According to vdW-DF-C09, a (001) slab of SrMg2Pt intermetallic in Cmcm, orthorhombic (film 12.2 angstroms in thickness) has a work function of 2.68 eV. According to SevenNet-0 (machine-learned potential), TaNbZn6 intermetallic in P4/mmm, tetragonal has a volume of 15.3 Å³/atom.